trigonal ZrNb2WS8 in P3m1, No. 156 was studied in r2SCAN+D3(BJ), where its ΔEf equals -1.24 eV per atom.
tetragonal MgCoNi2B in P4/mmm, No. 123 was studied in DFT-HSE06, where its ΔEf equals -0.11 eV per atom.
Within PET-OMat-S (machine-learned potential), tetragonal Fe2Pd9Cu in P4/mmm, No. 123 is found to have a ΔEf of -0.10 eV per atom.
monoclinic ordered InP0.375Sb0.625 in Cm, No. 8 (Cm ordered phase, 46% dissimilar pairs) was studied in DFT-PBEsol, where its ΔEf equals -0.08 eV per atom.
Within DFT-PBEsol, tetragonal Mg3WNi12 in P4/mmm, No. 123 is found to have a ΔEf of -0.09 eV per atom.
Within rev-vdW-DF2, monoclinic C5FeO5 in C2/c, No. 15 (remark: doubtful: it includes the strain energy of another functional's geometry) is found to have a ΔEf of -0.74 eV per atom.
Within rev-vdW-DF2, monoclinic BClBrI in P21/m, No. 11 is found to have a ΔEf of -0.70 eV per atom.
Within DFT-HSE06, hexagonal ZrScGa4 in P6/mmm, No. 191 (remark: doubtful: it includes the strain energy of another functional's geometry) is found to have a ΔEf of -0.57 eV per atom.
Within SevenNet-l3i5+D3(BJ) (machine-learned potential), monoclinic Zn4SnGeO8 in C2/m, No. 12 is found to have a ΔEf of -1.57 eV per atom.
Within DFT-PBEsol, trigonal PdNi6Sn4 in P3m1, No. 156 is found to have a ΔEf of -0.22 eV per atom.
Within DFT-PBEsol, rhombohedral Cd2Sn2SSeTe2 in R3m, No. 160 is found to have a ΔEf of -0.36 eV per atom.
Within DFT-r2SCAN, Ba7Y3O2 in Cmmm (remark: doubtful: it relaxed to a cell whose proportions differ from the given one's by over 8%) is found to have a ΔEf of -0.65 eV per atom.
tetragonal Hf2Pd3Ag in P4mm, No. 99 was studied in LAK (remark: doubtful: it includes the strain energy of another functional's geometry), where its ΔEf equals -0.53 eV per atom.
trigonal IrAgCoCu in P3m1, No. 156 was studied in revTPSS (remark: doubtful: it includes the strain energy of another functional's geometry), where its ΔEf equals 0.19 eV per atom.
Within TM, Bi3O in P63/mcm is found to have a ΔEf of -0.36 eV per atom.
Within DFT-HSE06, Pt5Cu7 in Cmmm is found to have a ΔEf of -0.14 eV per atom.
Within DFT-HSE06, orthorhombic V2In in Cmcm, No. 63 (remark: doubtful: it includes the strain energy of another functional's geometry) is found to have a ΔEf of 0.08 eV per atom.
Within PET-MAD-S 1.6 (machine-learned potential), tetragonal CsKH2Br4 in I422, No. 97 is found to have a ΔEf of -1.25 eV per atom.
Within DFT-PBEsol, tetragonal Fe3Pt in P4/mmm, No. 123 is found to have a ΔEf of -0.04 eV per atom.
Within DFT (LDA), Pt8Al in I4/mmm is found to have a ΔEf of -0.33 eV per atom.
tetragonal V6MoFe in P4/mmm, No. 123 was studied in LAK (remark: doubtful: it includes the strain energy of another functional's geometry), where its ΔEf equals 0.04 eV per atom.
trigonal Fe9Al2In in P-3m1, No. 164 was studied in DFT-HSE06, where its ΔEf equals -0.06 eV per atom.
Within r2SCAN-L, trigonal CaRh2S6 in P-31m, No. 162 (remark: doubtful: it includes the strain energy of another functional's geometry) is found to have a ΔEf of -0.65 eV per atom.
Within DFT-r2SCAN, tetragonal Mg3LaZr2 in P4/mmm, No. 123 is found to have a ΔEf of 0.05 eV per atom.